DFT results

Within rVV10, PdPtS$_{4}$ [C2/m, No. 12] is found to have a calculated maximum gap around the Fermi energy of 0.388 eV and a calculated E$_{gap}$ (HOMO-LUMO) of 0.388 eV.
The (11-20) surface plane of AlLuMgO$_{4}$ [R3m, No. 160] (5.0 Å thick film) was studied in hybrid DFT (HSE06), where its surface energy per unit area equals 1.30 J/m^2.
Within DFT (PBEsol), W$_\text{Zr}$ (site 3 of 5) in ScZn$_{3}$Zr$_{12}$ [P4/mmm, No. 123] (1 of 24 replaced) is found to have an electronic DOS in a window of about ±0.4 eV centered on the Fermi energy of 1.058 states/eV per atom.
Within DFT (PBEsol), AsCs$_{2}$F$_{5}$ [I4mm, No. 107] is found to have a c$_{33}$ of 31.11 GPa, a c$_{44}$ of 6.70 GPa, a ν$_{VRH}$ of 0.321, a polycrystalline longitudinal elastic wave velocity v$_{l}$ of 2.530 km/s, a transverse wave speed c$_{T}$ in a polycrystalline solid of 1.299 km/s and an elastic Debye temperature θ$_{D}$ of 153.9 K.
Within r2SCAN+D3(BJ)-ATM, Ti substituting for Hf in HfTaV2Ge2 [P4mm] (1 in 4) is found to have a substitution energy of 0.17 eV.
Sc$_\text{Sn}$ in LN-type O$_{3}$SnZn (1 of 8 replaced) was studied in DFT (r2SCAN), where its unit-cell parameter a equals 5.257 Å, its length of lattice vector c equals 14.07 Å, its average distance from the impurity site to the 6 nearest atoms equals 2.110 Å and its relative change in volume per atom equals -0.107 %.
Within r2SCAN+D3(BJ), SnSbSe3 [R-3] is found to have a median photon energy of the optical transitions of 3.105 eV.
W$_\text{Ta}$ in K$_{3}$O$_{9}$ScTa$_{2}$ [P-3m1, No. 164] (16.7% W doping) was studied in DFT (r2SCAN), where its electronic DOS in a window of about ±0.4 eV centered on the Fermi energy equals 0.499 states/eV per atom.
Neutral Vac$_\text{Mo}$ (site 1 of 3) in ordered W$_{0.5}$Mo$_{0.5}$ [Amm2, No. 38] (36-atom supercell) was studied in WC (remark: doubtful), where its electronic DOS in a window of about ±0.4 eV centered on the Fermi energy equals 0.558 states/eV per atom.
Within DFT (r2SCAN), neutral Vac$_\text{Au}$ (site 1 of 3) in Au$_{5}$MnZn$_{2}$ [Pbam, No. 55] (32-atom supercell) is found to have an average outward movement of the atoms coordinating the defect site of -0.069 Å and a maximum host-atom displacement of 0.180 Å.
Within DFT (r2SCAN), Zn$_\text{Al}$ in AlIn$_{2}$Sc$_{5}$ [Fmmm, No. 69] (1 of 4 replaced) is found to have a substitution energy of 0.63 eV.
P$_\text{O}$ (4-fold site) in Mg$_{2}$O$_{7}$V$_{2}$ [C2/m, No. 12] (1 of 21 replaced) was studied in HSE12s, where its calculated maximum gap around the Fermi energy equals 1.605 eV, its calculated E$_{gap}$ (HOMO-LUMO) equals 1.605 eV, its total spin magnetic moment of the cell equals 1 μ_B and its maximum local spin moment equals 0.366 μ_B.
The (001) surface plane of Co$_{6}$CuTi$_{5}$ [Immm, No. 71] (18.1 Å thick film) was studied in hybrid DFT (HSE06), where its calculated electronic band gap equals 0.00 eV.
Within DFT (r2SCAN), Pt2Co3Cu3 [C222] is found to have an electronic DOS in a window of about ±0.4 eV centered on the Fermi energy of 0.629 states/eV per atom, a spin polarization near the Fermi level of -56.28 %, a Voigt–Reuss–Hill shear modulus of 53.82 GPa, an E$_{VRH}$ of 147.4 GPa, a highest phonon frequency at q = 0 for the cell used in the calculation of 259.9 cm-1 and a maximum local spin moment of 2.113 μ_B.
Cu$_\text{Zn}$ (site 2 of 4) in Cd$_{4}$S$_{3}$Se$_{5}$Zn$_{4}$ [P3m1, No. 156] (1 of 12 replaced) was studied in r2SCAN+D4 (remark: doubtful: the moment doesn't fit the electron count, so bands are partly filled on this k-mesh), where its total spin magnetic moment of the cell equals 0.747 μ_B and its maximum local spin moment equals 0.240 μ_B.
As measured, undoped La3NbO7 (phase not stated) has a band gap of 3.9 eV (powder). Ir$_\text{Nb}$ in La$_{3}$NbO$_{7}$ [Cmcm, No. 63] (1 of 4 replaced) was studied in PBE0 (remark: doubtful), where its calculated maximum gap around the Fermi energy equals 2.094 eV.